{"formula": "2H-BaNiO3", "sg": "#194", "xc": "r2SCAN+U", "net magnetic moment [μB/atom]": 0.0}
{"formula": "Na2Ti4Nb5N11", "sg": "#187", "xc": "r²SCAN", "density [g/cm³]": 6.10, "energy above competing phases [meV/atom]": -16, "cohesive energy [eV/atom]": 6.26, "states at Fermi level [per eV per atom]": 0.05}
{"formula": "V2SiO4", "sg": "#74", "xc": "harmonic phonons (r2SCAN, with PBEsol+U's Born charges)", "lowest optical phonon at Γ (negative if imaginary) by r2SCAN [cm⁻¹]": 145, "highest phonon at Γ without the LO shift by r2SCAN [cm⁻¹]": 917, "lowest phonon among the waves that double the cell (negative if imaginary) by r2SCAN [cm⁻¹]": 93, "most imaginary phonon (negative, or 0 if there is none) by r2SCAN [cm⁻¹]": 0, "top of the phonon spectrum by r2SCAN [cm⁻¹]": 986, "mean phonon frequency by r2SCAN [cm⁻¹]": 444}
{"formula": "Ti2TaO2N3", "sg": "#63", "xc": "HSE", "formation energy [eV/atom]": -2.1}
{"formula": "La3Ta2N6", "sg": "I4/mmm", "xc": "r²SCAN", "density [g/cm³]": 8.57, "energy above competing phases [meV/atom]": -148, "cohesive energy [eV/atom]": 6.76, "states at Fermi level [per eV per atom]": 0.16}
{"formula": "NaCa6GdF16", "sg": "#8", "xc": "r²SCAN", "formation energy [eV/atom]": -4.1}
{"formula": "AlW3N6", "sg": "P63/mcm", "case": "(0001) surface", "xc": "r²SCAN", "work function [eV]": 7.0}
{"formula": "BaAu2GeS4", "sg": "#23", "xc": "r²SCAN", "electronic permittivity by r2SCAN": 5.96}
{"formula": "Li13Zn11N12", "sg": "#25", "case": "neutral V_N, N-rich regime", "xc": "r²SCAN", "formation energy [eV]": 0.3}
{"formula": "Mg2SnGeN4", "sg": "#7", "xc": "HSE", "calculated band gap [eV]": 3.1}
{"formula": "SrAgCuSiSe4", "sg": "#82", "xc": "HSE", "net magnetic moment [μB/atom]": 0.0}
{"formula": "AlPS4", "sg": "C2/m", "case": "no spin", "xc": "r2SCAN+rVV10", "density [g/cm³]": 2.54, "cohesive energy [eV/atom]": 3.94}
{"formula": "BiRhHf15Ti7O48", "sg": "Cmm2", "xc": "r2SCANh", "calculated band gap with spin-orbit coupling [eV]": 2.39, "density [g/cm³]": 8.00, "energy above competing phases [meV/atom]": 60}
{"formula": "Ac2PoO2", "sg": "#139", "xc": "r²SCAN", "bulk modulus [GPa]": 63}
{"formula": "Mg3Ga3N5 (10-11) surface", "sg": "#160", "xc": "r²SCAN", "surface energy [J/m2]": 1.6}
{"formula": "LiCa7Te8F48", "sg": "I4mm", "xc": "r²SCAN", "formation energy [eV/atom]": -2.8}
{"formula": "CsAgTe", "sg": "#51", "xc": "r²SCAN", "volume [Å³/atom]": 41}
{"formula": "Pt8Al", "sg": "C2/m", "case": "(311) surface", "xc": "r²SCAN", "surface energy [J/m2]": 1.7}
{"formula": "Ca2BeN2", "sg": "#139", "xc": "r²SCAN", "net magnetic moment [μB/atom]": 0.0}
{"formula": "PbNiO2", "sg": "#74", "xc": "HSE", "calculated band gap [eV]": 1.5}
{"formula": "Gd3Mg2AlSi2O12", "sg": "#142", "xc": "r²SCAN", "formation energy [eV/atom]": -3.4}
{"formula": "RuCuGe2", "sg": "#31", "xc": "r²SCAN", "net magnetic moment [μB/atom]": 0.0}
{"formula": "Na7O2(PO4)", "sg": "#33", "xc": "r²SCAN", "shear modulus [GPa]": 23, "Young's modulus [GPa]": 59}
{"formula": "CaAl2S4 (010) surface", "sg": "#70", "xc": "r²SCAN", "remark": "may be polar", "surface energy [J/m2]": 1.4}